DFT results

## Au2ZrLaGe2 [P-3m1, No. 164]
r²SCAN results
formation energy: -0.75 eV/atom

## Pt3C [R-3c]
DFT-LDA results
average DOS within approximately ±0.4 eV of the Fermi level: 0.492 states/eV per atom

## SnCdNaRbS4 [I-4, No. 82]
GGA-PBEsol results
B_0: 27 GPa

## C54 Al2Ru
MACE-MPA-0 (machine-learned potential) results
remark: without LO-TO splitting
highest-frequency Γ mode without LO–TO splitting: 377 cm⁻¹

## SiGe3O8 [P2]
r²SCAN results
average distance from Ge to its 6 nearest neighbors: 1.888 angstrom
average distance from Si to its 6 nearest neighbors: 1.800 angstrom

## ThSrBr6 [R-3, No. 148], +1% biaxial strain in the (0001) plane
r²SCAN results
remark: without LO-TO splitting
highest-frequency Γ mode without LO–TO splitting: 186 cm⁻¹

## Ba3In2O6 [I4/mmm], +2% uniaxial strain along [110], other dimensions held
GGA-PBEsol results
E_strain: 3.881 meV/atom
uniaxial stress (+ tensile, − compressive): 3.576 GPa

## ZrHfCN [Pmn21, No. 31]
GGA-PBEsol results
volume: 12.6 Å³ per atom